Ca<sub>2</sub>MnIrO<sub>6</sub> (P2<sub>1</sub>/m, No. 11); HSE06; computed energy gap: 1.2 eV
Mg2BN2Br (C2/c); r2SCAN; mean atoms-in-molecules (AIM) basin volume for Mg: 5.8 Å3; mean atoms-in-molecules (AIM) basin volume for B: 2.8 Å3; mean atoms-in-molecules (AIM) basin volume for N: 21.6 Å3; mean atoms-in-molecules (AIM) basin volume for Br: 35.0 Å3